DFT results

## InGa5BN7 in R3m, No. 160
r2SCAN meta-GGA results
hole effective mass (harmonic mean over directions): 0.608 m₀

## barium cadmium oxide Ba2CdO3 in I4/mmm, No. 139, cell parameters taken from Sr2CdO3
DFT (PBEsol) results
remark: doubtful
hole effective mass (harmonic mean over directions): 1.364 m₀

## Ga3Al5As3Sb5 in R3m, No. 160
PET-OMat-S (machine-learned potential) results
remark: without LO-TO splitting
highest optical phonon frequency at Γ: 352 cm^-1

## CS2 in Cmce, No. 64, P = 0.5 GPa
DFT-LDA results
remark: doubtful: it relaxed to a cell whose proportions differ from the given one's by over 8%
cell volume per atom: 20.7 Å3/atom

## Ni3Co4Ga intermetallic in P4/mmm, No. 123
PET-OMat-S (machine-learned potential) results
remark: without LO-TO splitting
highest optical phonon frequency at Γ: 265 cm^-1

## PdHF6 in C2/m, No. 12, biaxially strained by +1.5% in the (001) plane
r2SCAN+D3(BJ) results
remark: doubtful
unit-cell parameter a: 5.021 angstrom
unit-cell edge length b: 8.316 angstrom

## MnRhZn6 intermetallic in Fm-3m, No. 225
r2SCAN meta-GGA results
cell volume per atom: 13.6 Å3/atom

## titanium indium germanide Ti2InGe in P4/mmm, No. 123
DFT (PBEsol) results
c13: 77.72 GPa
c33: 200.7 GPa
c44: 66.76 GPa
VRH Poisson's ratio: 0.353
longitudinal sound speed in the polycrystalline material: 4.914 km s⁻¹
vt (polycrystal): 2.343 km s⁻¹